First-principles data

Compound, Symmetry, Case, Method, Remark, Defect formation enthalpy ΔHf [eV]
orthorhombic cesium tetrafluorobromate, Immm, "neutral Cs vacancy (V_Cs), 24-atom cell, μi = μi(pure element)", DFT (LDA), doubtful: it includes the strain energy of another functional's geometry, 6.2